Within DD-PBE0 on HSE06 geometries, Cr substituting for Ga (Cr_Ga) in gallium nitride (GaN) (charge +1, spin 1, about C3v symmetry, nucleus: Ga with 4 N at 1.94 to 1.99 Å, 3.2 Å from the atom with the most spin, mean of 3 alike) (remark: the isotropic part lacks core polarization) is found to have an isotropic hyperfine parameter a(⁶⁹Ga) of 22.0 MHz and an anisotropic part (A∥ − a_iso)/2 of the ⁶⁹Ga hyperfine interaction of 1.54 MHz.

Ge substituting for Ga neighboring a Ga vacancy (Ge_Ga–V_Ga) in monoclinic Ga2O3 (charge -1, spin 1/2, on the Ga site with 4 O at a mean 1.84 Å and the Ga site with 4 O at a mean 1.84 Å, about Cs symmetry, nucleus: Ga with 6 O at 1.91 to 2.12 Å, 2.01 Å from the atom with the most spin) was studied in DD-PBE0 on HSE06 geometries (remark: this charge is never the stable one; the isotropic part lacks core polarization), where its isotropic hyperfine parameter a(⁶⁹Ga) equals -78.5 MHz and its anisotropic part (A∥ − a_iso)/2 of the ⁶⁹Ga hyperfine interaction equals 0.73 MHz.

N substituting for O neighboring a Zn-on-Ga antisite defect (N_O–Zn_Ga) in indium gallium zinc oxide (InGaZnO4) (P2/m) (Ga and Zn ordered in rows, charge +3, spin 1/2, on the O site with 1 Ga and 3 In at a mean 2.15 Å, about C1 symmetry, nucleus: Ga with 5 O at 1.85 to 2.23 Å, 3.52 Å from the atom with the most spin) was studied in DD-PBE0 on HSE06 geometries (remark: the isotropic part lacks core polarization), where its isotropic hyperfine parameter a(⁶⁹Ga) equals 0.60 MHz and its anisotropic part (A∥ − a_iso)/2 of the ⁶⁹Ga hyperfine interaction equals 0.42 MHz.

Within DD-PBE0 on HSE06 geometries, a vacancy of As next to interstitial H in zinc-blende GaAs (F-43m) (charge -1, spin 1/2, about C1 symmetry, nucleus: Ga with 4 As at 2.45 to 2.46 Å, 4.14 Å from the atom with the most spin) (remark: this charge is never the stable one; the isotropic part lacks core polarization) is found to have an isotropic hyperfine parameter a(⁶⁹Ga) of 114 MHz and an anisotropic part (A∥ − a_iso)/2 of the ⁶⁹Ga hyperfine interaction of 6.73 MHz.